[r2SCAN] ZnO, (S_{O}–Na_{Zn}) defect complex, charge +1, C1 symmetry, further mode above the host's phonon bands: the 2nd highest of 3, largest on an O with 3 Zn and 1 Na as neighbours: wave number within the harmonic approximation = 611 cm⁻¹
[transition-state theory with Eckart tunneling on PW6B95-D3(BJ)//ωB97X-D3(BJ)] gas-phase reaction Rh(EtCp)(CO)2 + OH ⟶ Rh(cyclo[C(CHCH3)CHCHCHCH])(CO)2 + H2O, an abstraction (remark: not checked against measurements; overstated, as the saddle lies below the reactants): base-10 logarithm of the limiting high-pressure rate constant k_∞ in cm³ molecule⁻¹ s⁻¹ at 100 °C = -9.6, base-10 logarithm of the limiting high-pressure rate constant k_∞ in cm³ molecule⁻¹ s⁻¹ at 200 °C = -10.1, base-10 logarithm of the limiting high-pressure rate constant k_∞ in cm³ molecule⁻¹ s⁻¹ at 300 °C = -10.6, base-10 logarithm of the limiting high-pressure rate constant k_∞ in cm³ molecule⁻¹ s⁻¹ at 400 °C = -10.9
[r2SCAN+rVV10 with HSE06 band edges] In3AlAs4 (#215), Pd_{Al} defect, alloy with ordered site occupancies: ZPL (h⁺ capture at q = -1) = 0.67 eV
[DD-PBE0 on r2SCAN geometries] interstitial Ca in amorphous La2O3, charge state q = +2, electron chemical potential at midgap, average over the cells' most stable sites (remark: not checked against measurements; a learned potential made the glass; the glass settled further in some cells): E_sol (ref. free Ca atom) = -5.61 eV
[DD-PBE0 on HSE06 geometries] 4H-SiC (P63mc), B on C's site next to Sc on Si's site, 4H polytype, charge -1, spin 1/2, on the hexagonal site of C and the quasi-cubic site of Si, about Cs symmetry, nucleus: Si with 4 C at 1.86 to 1.89 Å, 4.52 Å from the atom with the most spin, mean of 2 alike (remark: the isotropic part lacks core polarization): isotropic HFCC of ²⁹Si = -15.7 MHz, axial spin-dipolar term b of the ²⁹Si A-tensor (A∥ = a_iso + 2b) = -2.30 MHz
[r2SCAN+rVV10] polar orthorhombic (Pca21) ZrO2 with N on 3.12% of the anion sites and compensating vacancies on 1.56% of the O sites, (111) film at +2% biaxial strain, Zr32O61N2 cell, uniform polarization reversal with oxygen crossing the cation planes, through Pbcm: average displacement of the anions with respect to the cations = 0.763 Å, effective charge per anion over the polarisation reversal path = -2.02 e
[HSE06 on r2SCAN+rVV10 geometries] sheet of NbOI2-type NbOClBr, Cl side up and Br side down, geometry optimization started from a polar phase (remark: not checked against measurements): computed band-gap energy = 1.84 eV
[LAK on r2SCAN geometries] non-crystalline In2O3, O atom (bonded to 3 In; 2.72 Å from the defect) at interstitial H (charge -1; as H on metal; nearest metals In at 1.9 Å, In at 2.0 Å, In at 2.8 Å, In at 3.3 Å and In at 3.6 Å) (remark: such values missed their lab check; a learned potential made the glass; usually not the lowest form at this charge): ¹⁷O C_Q = 4.79 MHz
[PBEsol] perovskite BaTiO3 with 4 K on the Ba site and 4 Nb on the Ti site in 8 formula units, one quasirandom cell, stress-free, Cc space group, pseudocubic axes ordered a ≤ b ≤ c, monodomain, 0 K, strain fixed (remark: the same calculation in r2SCAN+rVV10 missed its lab check; the cell is polar, so this may be a frozen ferroelectric's response): lowest eigenvalue of ε(0) = 138, middle eigenvalue of ε_static = 156, largest eigenvalue of the static dielectric tensor = 161
[PBEsol] hydroxylated m-HfO2(-111) surface (OH coverage: 2.3 nm⁻² terminal, 2.3 nm⁻² bridging), band of the bend of CH bonded to two C (mixed with the C-C stretch of CH bonded to two C; the 2nd highest in wavenumber of 9 such; one mode per cell) at the reacting site after the step OH* + aniline → NHPh* + H2O, supercell cross-section 1.3 nm² (remark: such values missed their lab check in r2SCAN+rVV10; the product may have lower forms): wave number (harmonic) = 1435 cm⁻¹
[LAK on r2SCAN geometries] Zn-site-doped ZnO (P63mc, [Ce]/([Ce]+[Zn]) = 2.78%, N_Ce = 1.2×10²¹ cm⁻³), neutral dopant superlattice, lattice fixed at the undoped r2SCAN value, C_s site, without SOC (remark: not checked against measurements; another form is close in energy, and other methods may prefer it; one dopant per cell can't show mixed charge states): number of conduction electrons per impurity atom = 1
[binary-encounter-Bethe (BEB) theory on G0W0 levels//ωB97X-D3(BJ)] gaseous TeMe(NHMe), name: methyl(methylamido)tellurium (remark: not checked against measurements): electron-impact TICS at 8 eV = 0.0410 Å², electron-impact TICS at 10 eV = 0.887 Å², electron-impact TICS at 12 eV = 1.98 Å², electron-impact TICS at 15 eV = 3.76 Å², electron-impact TICS at 20 eV = 7.08 Å², electron-impact TICS at 30 eV = 11.4 Å²
[rev-vdW-DF2//r2SCAN+rVV10] α-Al2O3(0001) bearing 15.3 bridging OH per nm² (hydroxylated), reaction O-H* + Nb(OEt)5 → O-Nb(OEt)4* + EtOH (first ligand exchange), slab area 1.37 nm² per cell (remark: r2SCAN+rVV10 missed its lab check on barriers; the path ends above the lowest product, and the step's own rise may be far lower): effective barrier with desorption included (largest climb from any state to a later one along the reaction path) = 1.47 eV
[ωB97M-V/C-PCM//B3LYP-D4] the aqueous cleavage of the Si-Si bond of Si(OH)-Si at a corner of a ten-atom cage cut from silicon and capped with H, as on a (111) face (a cluster model of silicon) by OH⁻, 3 further explicit waters, etchant at 1 mol/L, associative path (remark: this method missed its lab check; the change with temperature is unreliable): lg(k/s⁻¹) per bond from Eyring theory at 80 °C and c(etchant) = 1 mol/L = 4.1
[LAK on r2SCAN geometries] indium gallium oxide (amorphous, 2 In per 1 Ga), O atom (bonded to 3 In; 1.83 Å from the defect) at interstitial H (charge +1; as a hydroxyl; nearest metals In at 2.5 Å, In at 2.5 Å, In at 2.6 Å, In at 2.9 Å and Ga at 3.0 Å) (remark: such values missed their lab check; a learned potential made the glass): ¹⁷O C_Q = 4.29 MHz
[rev-vdW-DF2] Hf in place of one Mo atom 1.2 Å below the Si-terminated hexagonal MoSi2(10-11) surface: Hf–Mo nearest-neighbour distance = 3.24 Å
[RPBE] substitutional Zn on the Cu sublattice at the Σ5 (310)/[001] STGB in θ-CuAl2, one solute per 0.91 nm² of boundary area (remark: not checked against measurements): ΔW_sep per solute atom (Rice-Wang), solute at the most stable site of either fracture surface, negative for embrittlement = -0.60 eV
[HSE06] Si2CN4 (#41), Cr_{C} defect, chemical potentials referenced to the elemental phases (remark: a hybrid suits this metal reservoir poorly; not checked against measurements): defect formation enthalpy with the Fermi energy at midgap = 2.60 eV, thermodynamically stable charge state at E_F = E_VBM + E_g/2 = 0.00 e, formation energy at the VBM for charge state +2 = 0.82 eV, formation energy at the VBM for charge state +1 = 0.95 eV, formation energy at the VBM for charge state 0 = 2.60 eV, formation energy at the VBM for charge state -1 = 6.18 eV
[rev-vdW-DF2 + harmonic transition-state theory] outward migration of fluorine at Mo(100), F coverage 1.3 nm⁻², lowest-energy subsurface site (depth ≤ 2.15 Å) → lowest-energy adsorption site (remark: not checked against measurements): base-10 logarithm of the rate constant in s⁻¹ at 200 °C = 8.8, base-10 logarithm of the rate constant in s⁻¹ at 300 °C = 9.4, base-10 logarithm of the rate constant in s⁻¹ at 400 °C = 9.8
[r2SCAN+rVV10 with HSE06 band edges] orthorhombic Sb2S3, Co_{i} defect, optimal growth conditions for doping, Co at -0.69 eV on a chemical-potential scale where the pure element is 0 (remark: a lower state may be missing; not checked against measurements): formation energy at the VBM for charge state -3 = 5.45 eV, formation energy at the VBM for charge state -4 = 7.38 eV, defect formation enthalpy with the Fermi energy at midgap = 1.04 eV
[r2SCAN] Si3N4 (P31c), α-Si3N4-type structure, in tension along [2-1-10], other stresses relaxed (remark: not checked against measurements): engineering strain corresponding to the ideal tensile strength = 18.8 %
[r2SCAN] Zn diffusion along the (10-12)[1-210] symmetric tilt grain boundary in hcp Ru (remark: this method missed its lab check; may depend on the cell's width): activation energy in the easiest direction minus the bulk value = -1.20 eV, activation enthalpy of s·δ·D_gb relative to volume diffusion, lowest-energy direction = -1.76 eV
[LAK on r2SCAN geometries] gallium zinc oxide (amorphous, 2 Ga per 1 Zn), O atom (bonded to 2 Ga and 1 Zn; 3.57 Å from the defect) at an O vacancy (charge +2; the missing O was bonded to 3 Ga; nearest metals Ga at 1.9 Å, Ga at 1.9 Å, Ga at 2.1 Å, Ga at 3.2 Å and Zn at 3.5 Å) (remark: such values missed their lab check; a learned potential made the glass; includes a lasting rearrangement of the glass): ¹⁷O C_Q = 4.69 MHz
[r2SCAN ΔSCF] rhombohedral LaAlO3, (Mg_{Al}–Hf_{Al}) defect complex, charge 0, atom: Hf with 6 O at 1.98 to 2.03 Å, part of the defect (remark: such values missed their lab check, which had only other elements; the frozen core may make Hf's shifts 10 to 20% too large): Hf 4f core-level binding energy shift relative to substitutional Hf on the Al site in charge state +1 = -0.22 eV, Hf 4f BE shift due to initial-state effects, relative to the Hf-on-Al defect at q = +1 = -0.22 eV, final-state component of the Hf 4f CLS (vs. Hf_Al with q = +1) = 0.00 eV
[a mean-field microkinetic model on optB88-vdW//rev-vdW-DF2 (worse than guessing on published processes)] ABC-type thermal ALD of Ir on Ir(100) (A = Ir(CH2CHCH2)(CO)3, B = O2, C = H2), doses: 10 Pa for 2 s then 100 Pa for 10 s then 100 Pa for 10 s, with 5 s purges (remark: this model missed its lab check; the precursor already loosens a ligand as it lands; the model has no sink for the precursor's carbon, so any that stays limits growth; no sign that the precursor is stable; the window has gaps): atomic layer deposition window, upper temperature (scanned 50–400 °C) = 225 °C
[PBEsol] 4-atom Bi cluster on θ-TaN(0001) with a full layer of NH in the sites of the next N, minimum-energy configuration found, non-reacted with the surface (remark: the same calculation in r2SCAN+rVV10 missed its lab check; an idealized termination): mean adsorption energy per atom relative to free atoms (positive = exothermic) = 2.47 eV, E_frag (2 + 2 atoms, fragments adsorbed) = 3.11 eV
[HSE06 (relaxed in HSE06) + transition-state theory with r2SCAN prefactors] H interstitial in 3:1:2 (In:Si:Zn) amorphous In-Si-Zn oxide, N = 145 atoms, sample 2 (remark: a learned potential made the glass; the activation energy is too high, to judge by measurements on In-Ga-Zn oxides): activation energy for defect diffusion (charge +1, 100–400 °C) = 1.30 eV, log10 of the frequency factor D_0 for diffusion in cm²/s, charge +1, 100–400 °C = -1.6
[rev-vdW-DF2 on r2SCAN+rVV10 geometries] a-SiO2 with OH:Si = 1:6 (Si36O75H6 cell), reaction Si-OH + H2S → Si-SH + H2O of one molecule with one Si-OH bond, at the bond with the lowest TS energy found (remark: barely checked against measurements; the glass is a bond-switching model; probably about 0.2 eV too low, to judge by coupled cluster on molecules): activation barrier ΔE‡ referenced to the molecule's most stable precursor state at the bond = 1.53 eV
[PBEsol] Mn monomer on V(110) (remark: the same calculation in r2SCAN+rVV10 missed its lab check on metal adatoms; functionals disagree on its spin): E_b of the adatom relative to the free atom (negative = bound) = -3.776 eV
[rev-vdW-DF2] α-cristobalite SiO2(101) with 4.9 single silanols per nm², band of the bend of CH bonded to two C and Zr (mixed with the rock of CH3 bonded to N; the 3rd highest in wavenumber of 6 such; 2 modes per cell) at the reacting site after the step O-SiMe3* + ZrCp(NMe2)3 → O-Zr(C5H5)(NMe2)2* + SiMe3(NMe2) (earlier: SiMe3(NMe2) binds at O-H and loses NMe2 as HNMe2), 1.6 nm² cell (remark: not checked against measurements; the product may have lower forms): infrared intensity I_⊥ (per cell, field perpendicular to the surface plane) = 1.1 km/mol
[r2SCAN] indium gallium oxide (amorphous, 1 In per 2 Ga), Ga atom (bonded to 4 O at 1.78 to 1.90 Å), no defects, quench #3 (remark: such values missed their lab check; a learned potential made the glass): ⁷¹Ga NMR quadrupolar coupling parameter C_Q = -27.8 MHz, asymmetry parameter of the nuclear quadrupole interaction = 0.31
[DD-PBE0 on HSE06 geometries] AlN, (Ga_{Al}–B_{Al}) defect complex, charge +1, spin 1/2, about C1 symmetry, nucleus: Al with 4 N at 1.86 to 1.88 Å, 1.88 Å from the atom with the most spin, the lower in isotropic coupling's size of 2 such (remark: the sign means little, as η is near 1): aluminum-27 nuclear quadrupole coupling eQV_zz/h = 3.40 MHz